{"formula": "beta-Si₃N₄", "case": "substitutional lead impurity at the silicon site, charge -1, spin 1/2, about Cs symmetry, nucleus: Pb with 4 N at 2.12 to 2.15 Å, part of the defect and with the most spin", "xc": "PBEsol on HSE06 geometries", "remark": "this charge is never the stable one", "atomic spin population (Voronoi partitioning) [electrons]": 0.274}
{"formula": "excess Ga atom in non-crystalline W₆₄B₂₀N₁₆", "case": "largest interstitial voids as initial sites, relaxed, arithmetic mean over sites", "xc": "r²SCAN", "remark": "a learned potential made the glass", "Bader effective charge of Ga at its stable site, positive for electron loss [e]": 0.18, "V_Bader(Ga) at the energy minimum [Å³]": 12.2, "m_Ga at the local minimum [Bohr magnetons]": 0, "dNN of Ga at its relaxed site [Å]": 2.11}